Calculated properties

Formula & Symmetry & Case & Theory & Remark & Result \\
\hline
cubic boron nitride & - & complex formed by C substituting for B and the H interstitial, charge +1, spin 1/2, about C3v symmetry, nucleus: N with 1 H at 1.04 Å and 3 B at 1.53 Å, 2.31 Å from the atom with the most spin & HSE06 & - & principal ¹⁴N hyperfine value (smallest in size) 22.1 MHz; principal ¹⁴N hyperfine value (middle in size) 22.1 MHz; principal ¹⁴N hyperfine value (largest in size) 64.3 MHz; core-polarization part of the isotropic ¹⁴N hyperfine coupling -13.7 MHz \\
wurtzite gallium nitride & P63mc & complex formed by Cd substituting for Ga and Fe substituting for Ga, charge -1, spin 5/2, about Cs symmetry, nucleus: Ga with 4 N at 1.94 to 1.95 Å, 3.17 Å from the atom with the most spin, mean of 2 alike, the lower in isotropic coupling's size of 2 such & r2SCAN on HSE06 geometries & the isotropic part lacks core polarization; in a test radical the isotropic part was over 25% off the all-electron value & isotropic ⁶⁹Ga hyperfine coupling a 6.82 MHz; axial ⁶⁹Ga hyperfine coupling b (A∥ = a + 2b) 0.87 MHz \\
gaseous SCl3 & - & name: sulfur trichloride & G0W0@ωB97X-D3(BJ)//ωB97X-D3(BJ) & not checked against measurements & binding energy of occupied level 13 (counted from the highest, with levels of like energy grouped) 21.6 eV; binding energy of occupied level 14 (counted from the highest, with levels of like energy grouped) 22.1 eV; binding energy of occupied level 15 (counted from the highest, with levels of like energy grouped) 25.4 eV; binding energy of occupied level 16 (counted from the highest, with levels of like energy grouped) 25.8 eV; binding energy of occupied level 17 (counted from the highest, with levels of like energy grouped) 28.5 eV \\
cubic Y2O3 & Ia-3 & Zr on Y's site, charge 0, spin 1/2, on the Y site with 6 O at a mean 2.28 Å, about C3 symmetry, nucleus: O with 1 Zr at 2.17 Å and 3 Y at 2.26 to 2.32 Å, 2.17 Å from the atom with the most spin, mean of 3 alike & r2SCAN on HSE06 geometries & in a test radical the isotropic part was over 25% off the all-electron value & isotropic ¹⁷O hyperfine coupling a -10.3 MHz; axial ¹⁷O hyperfine coupling b (A∥ = a + 2b) -3.83 MHz \\
gas-phase dissociative electron attachment e⁻ + YCl2(OSiMe3) → YCl(OSiMe3) + Cl⁻ & - & - & CCSD(T)//ωB97X-D3(BJ) & not checked against measurements & thermochemical threshold energy at 0 K 1.78 eV \\
magnesium oxide & Fm-3m & complex formed by F substituting for O and a vacancy on the Mg sublattice, charge +1, spin 1, about Cs symmetry, nucleus: O with 5 Mg at 2.04 to 2.08 Å, 3.04 Å from the atom with the most spin, mean of 2 alike & HSE06 & HSE06, which gave the structure, may spread the hole too far & net p spin on the atom (in its PAW sphere) 0.100 electrons \\
amorphous In-Ga-Zn oxide (In:Ga:Zn = 1:3:6) & - & O atom (neighbours Zn at 1.97 Å (which has 4 O), Zn at 1.98 Å (3 O), Zn at 2.03 Å (4 O), In at 2.14 Å (3 O); 3.14 Å from the defect) at an O vacancy holding one H (charge 0; as H on metal; the missing O was bonded to 4 Zn; nearest metals Zn at 1.8 Å, Zn at 2.2 Å, Zn at 2.8 Å, Zn at 2.9 Å and In at 3.4 Å) & LAK on r2SCAN geometries & a learned potential made the glass; it may ionize in a larger cell; this form is never the stable one in HSE06 & net s spin on the atom (in its PAW sphere) 0.013 electrons; net p spin on the atom (in its PAW sphere) 0.084 electrons \\
(001)-oriented monoclinic HfO2 after surface hydroxylation (7.6 × 10¹⁴ OH/cm² in bridging sites) & - & C atom (bonded to H and 2 C; one of 3 alike) of intact adsorbed pyridine, coverage 0.95 per nm² & PBEsol ΔSCF on r2SCAN+rVV10 geometries & its lab check passed, but had no case like this & core-level C 1s binding energy (from the vacuum level of the adsorbate-free surface, calibrated to one measured line) 290.71 eV \\
amorphous form of InGaZnO4 & - & O atom (bonded to 1 In, 1 Ga and 1 Zn; 3.02 Å from the defect) at interstitial H (charge -1; as H on metal; nearest metals In at 1.8 Å, In at 2.2 Å, Zn at 2.4 Å, Ga at 3.1 Å and Ga at 3.3 Å) & r²SCAN & such values missed their lab check; a learned potential made the glass; usually not the lowest form at this charge; includes a lasting rearrangement of the glass & quadrupole coupling C_Q of ¹⁷O 5.27 MHz; field-gradient asymmetry η 0.17 \\
single Co adatom on a freestanding 1T-HfS2 monolayer & - & - & rev-vdW-DF2 & depends on the cell's size; not checked against measurements & binding energy of the free neutral atom to the sheet (positive if bound) 3.99 eV \\
Al4Sb3As & P-43m & Cu on Al's site, an ordered alloy & DD-RSH-CAM & spin-orbit coupling matters here, and is left out; less sure for a partly filled d or f shell; this method missed its lab check & transition level above valence band (0/-1) 0.36 eV; transition level below conduction band (0/-1) 1.12 eV; transition level above valence band (-1/-2) 0.84 eV; transition level below conduction band (-1/-2) 0.63 eV \\
wurtzite AlN & P63mc & Sc on Al's site next to interstitial N, charge +1, spin 1, about Cs symmetry, nucleus: Al with 4 N at 1.86 to 1.94 Å, 4.41 Å from the atom with the most spin & HSE06 & the isotropic part lacks core polarization & isotropic ²⁷Al hyperfine coupling a 2.87 MHz; axial ²⁷Al hyperfine coupling b (A∥ = a + 2b) 0.49 MHz \\
diamond cubic Si & Fd-3m & Al on Si's site next to interstitial Cr, charge 0, C3v symmetry, atom: the defect's Al, with 4 Si and 1 Cr as neighbours & RPBE at r2SCAN's lattice & - & single-atom (Einstein) wavenumber (stiffest axis, with all other atoms held, 64-site cell, one k-point) 434 cm-1 \\
reaction of adsorbed Al(N(CH3)2) with adsorbed H to form adsorbed Al and adsorbed HN(CH3)2 on the Al/Ru-terminated RuAl(110) surface & - & - & optB88-vdW//rev-vdW-DF2 & the same calculation in rev-vdW-DF2 missed its lab check; the saddle is only one stage's, and another may be higher; DFT didn't follow the whole path & activation barrier from the separately adsorbed reactants 1.28 eV \\
rutile tin dioxide & P42/mnm & Re substituting for Sn, charge +2, spin 1/2, about D2h symmetry, nucleus: O with 3 Sn at 2.05 to 2.10 Å, 3.78 Å from the atom with the most spin, mean of 4 alike & r2SCAN on HSE06 geometries & - & quadrupole coupling eQVzz/h of ¹⁷O 6.61 MHz; net spin on the atom (in its Voronoi cell) 0.012 electrons \\
otherwise H-covered 3C-SiC(001)-2×1 & - & reaction H(g) + SiH3* → SiH2* + H2(g) (abstraction by a radical) at a surface Si atom, a neighbouring Si bears H, 1.52 nm² cell & r2SCAN+rVV10 & this method missed its lab check on barriers; no saddle was found & activation barrier (from the start of the path) 0.00 eV \\
three-step thermal ALD process for TiSi2 with a Ti(C6H6)2 dose, a SiH4 dose and a H2 dose, in that order, on Si/Ti-terminated C54-TiSi2(131) (cell axes a < b < c) & - & doses: 10 Pa for 2 s then 100 Pa for 10 s then 100 Pa for 10 s, with 5 s purges & a mean-field microkinetic model on rev-vdW-DF2 (worse than guessing on published processes) & this model missed its lab check; the model has no sink for the precursor's carbon, so any that stays limits growth; saturation is unsure, as dense layers rebuild the surface; no growth of TiSi2, with solid SiC favoured; that may be false, as this functional puts deposition too far uphill & net Si growth per cycle (100 °C) 0.00 atoms/nm²; net Ti growth per cycle (100 °C) 0.00 atoms/nm²; net Si growth per cycle (200 °C) 0.00 atoms/nm²; net Ti growth per cycle (200 °C) 0.00 atoms/nm² \\
amorphous In-Ga-Zn oxide (In:Ga:Zn = 1:4:1) & - & Ga atom (bonded to 4 O at 1.81 to 1.89 Å) (the 2nd highest in coupling of 4 such), defect-free, quenched sample 3 & HSE06 on r2SCAN geometries & such values missed their lab check; a learned potential made the glass & quadrupole coupling C_Q of ⁷¹Ga 22.2 MHz \\
one Co adatom on the Cu(110) surface biaxially compressed by 1.5% & - & - & r2SCAN+rVV10 & this method missed its lab check on metal adatoms & adsorption energy from the free atom (negative if bound) -3.744 eV \\
ruthenium at the [1-10] tilt Σ3 (111) symmetric coincidence-site-lattice grain boundary in BCC W & - & one solute atom per 0.70 nm² & RPBE & only its sign in r2SCAN was checked against measurements & Rice-Wang change in the work of separation per solute atom (negative if embrittling) (solute at its most stable site on either fracture surface) -0.14 eV \\
α-quartz silica & P3221 & complex formed by As substituting for Si and C substituting for O, net spin 0 μB at charge +1 and 1 μB at charge 0 & HSE06 & it has rearranged away from the named sites; the same atoms are lower as another defect; such values missed their lab check & emission width at 0 K (electron capture at charge +1) 0.67 eV; emission width at 0 K (hole capture at charge 0) 0.66 eV \\
the transition state for diffusion of O into the Si-terminated ZrSi2(021) surface & - & axes c < a < b, 1.6 O atoms/nm², between its most stable site up to 2.58 Å deep and that 2.58 to 5.16 Å deep & rev-vdW-DF2 & - & vibrational frequency of O in the fixed host (lower of two modes across the path) 246 cm⁻¹; vibrational frequency of O in the fixed host (higher of two modes across the path) 711 cm⁻¹ \\
β-Si3N4 (10-10) facet functionalized with NH2 at 4.5/nm² and NH at 4.5/nm² & - & O atom (bonded to Si of the surface; accepting 2 H bonds from N) of reacted O2 (split into O (on Si) and H2NO (with NH2 from the slab, with no bond to the surface)), coverage 0.76 per nm² & r2SCAN+rVV10 & other products may be lower & bond length O-Si (to the surface) 1.62 Å; shortest hydrogen-bond length from H to its acceptor (accepted from N) 1.97 Å; height above the adsorbate-free surface's top heavy atom -0.1 Å \\
one fluorine atom on suspended monolayer 1H-WSe2 with a single top-side selenium vacancy & - & - & HSE06-D3(BJ) on r2SCAN+rVV10 geometries & r2SCAN+rVV10 missed the one such barrier measured; bonds of the sheet break open; partly strain, at r2SCAN+rVV10's lattice constant & energy relative to the free atom (at the transition state for passing through) 1.23 eV; energy relative to ½ F2 (at the transition state for passing through) 1.99 eV; energy relative to an adatom on the pristine sheet (at the transition state for passing through) 2.49 eV \\
amorphous In-Ga-Zn oxide (In:Ga:Zn = 2:1:3) & - & 10 non-hydroxyl O atoms (those within 4 Å of the defect) at interstitial H (charge -1; as a hydroxyl; nearest metals Zn at 2.1 Å, Zn at 2.3 Å, Zn at 2.4 Å, In at 2.5 Å and In at 2.7 Å) & r²SCAN & not checked against measurements; a learned potential made the glass; the structure isn't a minimum in HSE06; metals trap two of the electrons, and in HSE06 such forms are almost never as stable as charge +1; includes a lasting rearrangement of the glass; without the cell's charged background, about 0.2 eV higher per unit of positive charge & mean initial-state O 1s binding-energy shift (relative to the same atoms without the defect) -0.04 eV \\
Si3Ge (P-4m2) with Ga on 1.56% of the Ge sites (1.9×10²⁰ cm⁻³) & - & ordered alloy, periodic array of neutral dopants, at the undoped r2SCAN lattice, no spin-orbit coupling & TASK on r2SCAN geometries & not checked against measurements & Fermi level below the valence band edge (undoped host with as many holes in rigid bands) 0.138 eV; density of states at the Fermi level (undoped host with as many holes in rigid bands) 2.3e+21 per eV per cm³ \\
molybdenum phosphide & P-6m2 & In hopping between interstitial positions & RPBE on r2SCAN geometries & not checked against measurements & migration barrier (within the (001) plane) 2.26 eV; migration barrier (in all three dimensions) 2.72 eV; solution energy at the highest saddle (against bulk In) 9.86 eV; energy of the true interstitial above the lowest form, where it takes a host atom's site 2.19 eV; migration barrier as a true interstitial, never resting on a host atom's site 0.53 eV \\
Ga_Zr in a-Zr41Si11N48 & - & mean over sites & r²SCAN & not checked against measurements; a learned potential made the glass & substitution energy (against bulk Ga and bulk Zr) 3.18 eV \\
polar orthorhombic (Pca21) ZrO2 with Eu on 6.25% of the cation sites and compensating vacancies on 1.56% of the O sites & - & stress-free, one quasi-random Zr30Eu2O63 cell & r2SCAN+rVV10 & - & mean static permittivity (at fixed strain) 27.2; static permittivity along the long axis a (at fixed strain) 21.3; static permittivity along b (at fixed strain) 27.2; static permittivity along the polar axis c (at fixed strain) 32.9 \\
rutile titanium dioxide & P42/mnm & Co substituting for Ti, charge -1, spin 2, about D2h symmetry, nucleus: O with 2 Ti at 1.93 to 1.94 Å and 1 Co at 1.97 Å, 1.97 Å from the atom with the most spin, mean of 2 alike & HSE06 & the ground state is unsure & principal ¹⁷O hyperfine value (smallest in size) -12.8 MHz; principal ¹⁷O hyperfine value (middle in size) -15.0 MHz; principal ¹⁷O hyperfine value (largest in size) -21.9 MHz; core-polarization part of the isotropic ¹⁷O hyperfine coupling 4.01 MHz \\
HBr-modified α-Al2O3(1-102) (4.1 molecules/nm² adsorbed on the bare surface) & - & 1.22 nm² cell & r2SCAN+rVV10 & - & number of broken back bonds in the cell 0 \\
Zr on Ru's site in amorphous Ru70Ta30 & - & mean over sites & RPBE on r2SCAN geometries & not checked against measurements; a learned potential made the glass; only 2 sites gave a value; sites were chosen for an easy hop of the host's atom & barrier to hop into a neighbouring Ru vacancy 0.22 eV \\